Simulation summary

BaCO3 in Pmmn; r2SCAN meta-GGA; clamped-ion permittivity ε∞ computed with the r2SCAN functional 3.06
Ba3Ni2O5 in P2221; r2SCAN+U; mass density 5.74 g/cm^3; E_compound − E_competing phases 120 meV/atom
orthorhombic Al2SeO6 in P21212; HSE06 hybrid DFT; calculated VBM–CBM gap 5.0 eV
orthorhombic MgB2O4 in Cmce; r2SCAN meta-GGA; incompressibility 161 GPa
tetragonal LiLaO2 in P4/mmm; r2SCAN meta-GGA; shear modulus μ 64 GPa; Young's modulus E 165 GPa
SnGeS2 in P21, (101) surface; r2SCAN meta-GGA; surface energy γ 0.3 J/m^2
orthorhombic BaCuFeF6 in P212121; r2SCAN+U (remark: the magnetic order is undecided); max. atomic moment 3.40 μB; net magnetization 0.00 T; E(lowest non-FM order) − E(FM) -27 meV per magnetic atom
monoclinic K2SrTc2O5F2 in P21/m; HSE06 hybrid DFT; calculated minimum direct band gap 3.00 eV
Sr2Mg3HgBi4 in C2/m; r2SCAN+rVV10; mass density 6.72 g/cm^3; E_compound − E_competing phases 32 meV/atom; cohesive energy Ec 2.67 eV atom⁻¹
rhombohedral NiSnO3 in R3c; r2SCAN+U; mass density 6.79 g/cm^3
CoRu in Pmma; r2SCAN meta-GGA; shear modulus μ 131 GPa; Young's modulus E 334 GPa
orthorhombic ZrAsSe in Immm; r2SCAN+D4; net magnetic moment μ 0.0 μB per atom